{"formula": "monoclinic zirconium(IV) oxide", "case": "Ta_Zr-v_O associate, charge 0, spin 1/2, on the O site with 4 Zr at a mean 2.21 Å, about C1 symmetry, nucleus: Zr with 6 O at 2.04 to 2.31 Å, 3.32 Å from the atom with the most spin", "xc": "hybrid DFT (HSE06)", "remark": "hardly checked against measurements for such a metal; the isotropic part lacks core polarization", "⁹¹Zr dipolar hyperfine term T (A∥ = a_iso + 2T) [MHz]": 2.14}